With HSE06//r²SCAN+rVV10, we obtain for Sb adatom/4H-SiC(0001):H (one H on each outermost Si) (remark: the same calculation in r2SCAN+rVV10 missed its lab check on barriers; it may desorb before it hops; it has partly or wholly broken a bond of the surface) a ΔE_hop, easy direction of 1.674 eV.